DFT results

gaseous La(NH2)3, name: triamidolanthanum
functional: binary-encounter-Bethe (BEB) theory on Hartree-Fock orbitals with an ωB97M-V threshold
remark: not checked against measurements; Hartree-Fock's electronic state may differ from DFT's
total electron ionization cross section at 10 eV: 0.392 Å²
total electron ionization cross section at 12 eV: 1.32 Å²
total electron ionization cross section at 15 eV: 3.10 Å²
total electron ionization cross section at 20 eV: 5.98 Å²
total electron ionization cross section at 30 eV: 9.70 Å²
total electron ionization cross section at 50 eV: 13.0 Å²

gaseous SiBr2, name: dibromosilylene
functional: binary-encounter-Bethe (BEB) theory on Hartree-Fock orbitals with an ωB97M-V threshold
remark: not checked against measurements
total electron ionization cross section at 10 eV: 0.0675 Å²
total electron ionization cross section at 12 eV: 0.644 Å²
total electron ionization cross section at 15 eV: 2.53 Å²
total electron ionization cross section at 20 eV: 5.52 Å²
total electron ionization cross section at 30 eV: 8.95 Å²
total electron ionization cross section at 50 eV: 11.1 Å²